Crystal; Symmetry; System; Method; Remark; Result
Re-Rh compound ReRh2; No. 63; (010) biaxial strain, ε = +1%; r²SCAN+SOC; -; atomic volume 14.1 Å³/atom
yttrium tantalum arsenide YTaAs; No. 139; -; hybrid DFT (HSE06); -; "elastic stiffness constant C44 80.00 GPa; Voigt-Reuss-Hill Poisson ratio ν_VRH 0.260"
MgRuCuSi; F-43m; -; DFT (PBEsol); -; "elastic stiffness constant C44 68.66 GPa; direction-averaged ω_p 6.228 eV; orientationally averaged ρλ figure of merit 8.773 10⁻¹⁶ Ω m²; Voigt-Reuss-Hill Poisson ratio ν_VRH 0.388; longitudinal sound velocity v_l (polycrystalline) 5.570 km/s; speed of sound (shear waves, polycrystal) 2.380 km/s"
V-Ni compound V4Ni; No. 12; -; DFT (PBEsol); -; K_0 204 GPa
sodium lithium zinc oxide NaLiZnO2; No. 156; -; DFT (r2SCAN); -; atomic volume 10.7 Å³/atom
Cd4BeSSe4; No. 44; -; PET-OMat-S (machine-learned potential); -; "G_Hill 18.69 GPa; Hill-averaged Young's modulus 49.93 GPa; Voigt-Reuss-Hill Poisson ratio ν_VRH 0.335; longitudinal sound velocity v_l (polycrystalline) 3.845 km/s; speed of sound (shear waves, polycrystal) 1.914 km/s; Θ_D (elastic) 215.1 K"
Mn-Co compound Mn3Co; No. 221; -; DFT (PBEsol); doubtful; E_form -0.03 eV per atom
Zr-Ti-Cu compound Zr2TiCu; No. 123; -; SevenNet-0 (machine-learned potential); doubtful: it relaxed to a cell whose proportions differ from the given one's by over 8%; "G_Hill 20.00 GPa; Hill-averaged Young's modulus 56.69 GPa; elastic stiffness constant C11 133.5 GPa; elastic stiffness constant C12 109.5 GPa; elastic stiffness constant C13 103.8 GPa; elastic stiffness constant C33 127.3 GPa"